Computed values

formula; system; theory; electron affinity [eV]
ZnGeBr5Cl; 2D sheet; LDA; 5.6